Calculated properties

DFT (PBEsol) gives the band of the antisymmetric N-H stretch of weakly hydrogen-bonded NH2 bonded to Si (8 modes per cell) on α-cristobalite SiO2(101) surface with 4.9 NH2/nm² (1.6 nm² cell) (remark: not checked against measurements; one of several forms of this termination) an IR intensity per cell with the field normal to the surface of 55 km/mol.

DD-RSH-CAM gives Fe on B's site in BN (space group F-43m) (remark: this method missed its lab check on levels) a 0–0 transition energy for hole capture starting from charge state -1 of 4.01 eV, a reorganisation energy λ for hole capture by a centre of charge -1 of 0.44 eV, an average vibrational quantum for hole capture by a center of charge -1 of 145 meV, a S (Huang–Rhys, lower bound) for h⁺ capture at q = -1 of 3.0, a classical barrier for nonradiative hole capture in charge state -1 of 7.24 eV and an emission maximum assuming radiative hole capture by a center of charge -1 of 3.57 eV.

DD-PBE0 on HSE06 geometries gives a copper substitutional on zirconium (CuZr) in monoclinic O2Zr (space group P21/c, no. 14) (charge +1, spin 1, about C1 symmetry, nucleus: O with 3 Zr at 2.08 to 2.19 Å and 1 O at 2.30 Å, 4.96 Å from the atom with the most spin) (remark: a lower, rearranged state exists) a ¹⁷O isotropic hyperfine coupling constant of -21.8 MHz, an anisotropic ¹⁷O hyperfine coupling constant b (A∥ = a + 2b) of -20.0 MHz, a ¹⁷O quadrupole coupling constant of -3.39 MHz and a Voronoi spin population of the atom of 0.241 electrons.

RPBE ΔSCF on r2SCAN+rVV10 geometries gives a surface Ti atom (bonded to 6 C; 2.2 Å below the surface's top heavy atom; one of 13 alike) of bare TiC(100) (remark: its lab check passed, but had no case like this) a Ti 2p3/2 relative binding energy (substrate line set to zero) of 0.02 eV.

rev-vdW-DF2 gives W on Se's site in free-standing monolayer WSe2 (2H) under 2% biaxial tension (remark: not checked against measurements) a formation energy when neutral (from bcc W and solid Se) of 5.97 eV, an E_form of the neutral defect, W-rich of 5.25 eV and an E_form of the neutral defect, Se-rich of 7.42 eV.

ωB97X-D3(BJ) gives gaseous CrMe⁻ (quintet, anion of: methylchromium) a Hirshfeld charge q(Cr) of -0.54 e, a net Hirshfeld charge on the Me ligand of -0.46 e, an unpaired spin population on chromium from Hirshfeld analysis of 4.01 and a Hirshfeld spin population of the methyl group of -0.01.

PBEsol on HSE06 geometries predicts that B on Si's site next to a vacancy of Si in zinc-blende SiGe (space group F-43m) (an ordered alloy, charge 0, spin 1/2, about Cs symmetry, nucleus: B with 4 Ge at 2.07 to 2.18 Å, part of the defect, 6.01 Å from the atom with the most spin) has a ¹¹B isotropic HFCC of 0.69 MHz, an axial part b of the boron-11 hyperfine tensor (where A∥ = a + 2b) of 0.63 MHz, a ¹¹B quadrupolar coupling constant CQ of 0.48 MHz and a Voronoi spin population of the atom of 0.007 electrons.

PBEsol on r2SCAN+rVV10 geometries predicts that a free-standing (100) film of 6 cation layers cut from polar orthorhombic (Pca21) HfO2 (polar axis c, 1×2 cell, bare, doped with 2 Al for Hf and 1 O vacancy per 51 Å² cell, dopants in the outermost cation layer) (remark: the same calculation in r2SCAN+rVV10 missed its lab check; the doped film is only metastable; the doped film is only metastable with the dopants in the middle) has a segregation energy relative to the film center (negative = favorable) of -1.147 eV per Al.

HSE06 (partly with r2SCAN force constants) + T-matrix and Boltzmann transport gives B on C's site in 4H-SiC (space group P63mc) (4H polytype, quasi-cubic (k) C site, neutral, 1 unpaired electron, 1e20 defects/cm³, averaged over directions) (remark: the same calculation in r2SCAN missed its lab check; leaves out scattering by the defect's spin or reorientation; rough, as its electronic state depends on the k-points; the force constants are rough) a 300 K lattice thermal conductivity with phonon MFPs boundary-limited to 20 nm of 25.7 W/mK, a 300 K lattice thermal conductivity with phonon MFPs boundary-limited to 100 nm of 53.9 W/mK and a 300 K lattice thermal conductivity with phonon MFPs boundary-limited to 1000 nm of 91.1 W/mK.

r2SCAN meta-GGA gives a nitrogen–tin defect pair (NO–SnIn) in monoclinic GaInO4Zn (space group P2/m, no. 10) (Ga and Zn ordered in rows, charge 0, on the O site with 1 Ga at 1.94 Å and 3 In at 2.21 to 2.23 Å and the In site with 6 O at 2.17 to 2.23 Å) (remark: such values missed their lab check) an initial-state O 1s core-level binding-energy shift relative to the perfect crystal, averaged over 2 atoms 2.3 Å from the defect center of 0.11 eV, an initial-state O 1s core-level binding-energy shift relative to the perfect crystal, averaged over 2 atoms 2.5 Å from the defect center of 0.29 eV, an O 1s XPS binding energy shift from the pristine host (initial-state approximation, one atom 3.0 Å away from the defect center) of -0.06 eV, an O 1s XPS binding energy shift from the pristine host (initial-state approximation, one atom 3.2 Å away from the defect center) of 0.31 eV, an O 1s XPS binding energy shift from the pristine host (initial-state approximation, one atom 3.4 Å away from the defect center) of -0.18 eV and an initial-state O 1s core-level binding-energy shift relative to the perfect crystal, averaged over 2 atoms 3.7 Å from the defect center of -0.08 eV.

DD-r2SCAN predicts that a gold–tellurium defect pair (AuSi–TeSi) in Si (net spin 1 μB at charge 0 and 0 μB at charge -1) (remark: such values missed their lab check) has a vertical transition energy for radiative electron capture, initial charge state 0 of 0.10 eV, a vertical absorption energy for exciting an electron from the defect at charge -1 to the conduction band of 0.37 eV, a vertical emission energy for radiative hole capture at charge state -1 of 0.77 eV and a vertical valence-band-to-defect transition energy, initial charge 0 of 1.05 eV.

r2SCAN+rVV10 predicts that the reaction NH3(g) → NH2* + H* (dissociative adsorption) at two bonded surface atoms (bare Ge and bare Ge) on otherwise H-terminated Ge(110) (1.36 nm² cell) has a transition-state interatomic distance of the N–Ge bond made in the reaction of 1.95 Å, a transition-state interatomic distance of the H–Ge bond made in the reaction of 1.75 Å, a TS bond length of the N–H bond that is cleaved of 1.55 Å and a lower bound on the imaginary vibrational wavenumber of the transition state of 1224 1/cm.

DFT (PBEsol) gives the band of the O-H stretch of hydrogen-bonded OH bonded to two Al (the 2nd highest in wavenumber of 4 such; 3 modes per cell) at the reacting site before the step O-H* + O-MoF5* → (O)2MoF4* + HF (earlier: MoF6 binds at O-H and loses F as HF) on OH-terminated α-Al2O3(0001) with 15.3 bridging OH nm⁻² (1.4 nm² cell) (remark: such values missed their lab check in r2SCAN+rVV10) an intensity-weighted average harmonic wavenumber of 3618 1/cm.

ωB97M-V//ωB97X-D3(BJ) predicts that the gas-phase ion-pair formation e⁻ + Zr(MeCp)2Me(OMe) → Zr(MeCp)2(OMe)⁺ + CH3⁻ + e⁻ (remark: not checked against measurements) has a thermodynamic energy threshold E_thr at 0 K of 7.91 eV.

a collision-limit estimate on PBE0-D3(BJ) predicts that the gas-phase reaction BiCl2(hmds) → BiCl2 + hmds (hmds: bis(trimethylsilyl)amido) (remark: not checked against measurements) has a log10(k∞,max/s⁻¹) at 200 °C of -7.4, a log10(k∞,max/s⁻¹) at 300 °C of -2.5 and a log10(k∞,max/s⁻¹) at 400 °C of 1.0.

PBEsol on r2SCAN geometries gives In migration by the vacancy mechanism in CuAl2 (space group I4/mcm) (on Al's site, paired with a vacancy of Al) (remark: not checked against measurements) a binding energy of the solute–vacancy pair (positive values mean binding) of 0.33 eV.